[r2SCAN] Pb2SnNb3O9 in P-3m1: energy of formation = -2.1 eV/atom
[LDA] rhombohedral PbCd3S4 in R3m, #160: energy of formation = -0.6 eV/atom